Calculated properties

## 4H-carborundum, F on the C site complexed with a vacant C site, on the hexagonal site of C and the quasi-cubic site of C, net spin 0 μB at charge +1 and 1 μB at charge 0, in a metastable form at charge 0
HISS results
remark: it has rearranged away from the named sites; such values missed their lab check
relaxation energy (charge +1, from the geometry of charge 0): 0.55 eV
Huang Rhys factor (charge +1, from the geometry of charge 0): 11
effective phonon energy (charge +1, along the +1/0 configuration coordinate): 46 meV
relaxation energy (charge 0, from the geometry of charge +1): 0.51 eV
Huang Rhys factor (charge 0, from the geometry of charge +1): 9.6
effective phonon energy (charge 0, along the +1/0 configuration coordinate): 48 meV